r2SCAN meta-GGA run on Hf3CN2 (space group P-3m1, #164) finished: net magnetic moment μ = 0.00 μB/atom